1. Al3Ga3AsP5 (space group Cm): HSE06 (remark: doubtful: it includes the strain energy of another functional's geometry) energy of mixing ΔE_mix (reference states: GaAlAs2 and GaAlP2, both in space group Cm) 0.649 meV/atom